Q: What does HSE give for HfTiO4 (No. 109)?
A: The computed minimum vertical band gap is 4.230 eV.

Task: estimate the HSE result for MgCaZn3Se5 (No. 44).
Answer: computed minimum vertical band gap 2.627 eV and hole eff. mass (directional harmonic avg.) 0.830 m0

Q: What does HSE give for Pb3STe2 (No. 164)?
A: The computed minimum vertical band gap is 1.102 eV.

Task: estimate the LDA result for Li3N (No. 221).
Answer: computed minimum vertical band gap 1.867 eV

Q: What does LDA give for AgLiIn2Se4 (No. 82)?
A: The computed minimum vertical band gap is 0.652 eV.

Task: estimate the GGA-PBEsol result for Pb6CdSTe6 (R3m).
Answer: computed minimum vertical band gap 0.532 eV

Q: What does DD-RSH-CAM give for InGa5As6 (P31m) (+1.5% uniaxial strain along [11-20])?
A: The computed minimum vertical band gap is 0.946 eV.

Task: estimate the GW (G₀W₀@r²SCAN) result for K4IClBr2 (No. 82) (+0.75% (001) biaxial strain).
Answer: computed minimum vertical band gap 6.831 eV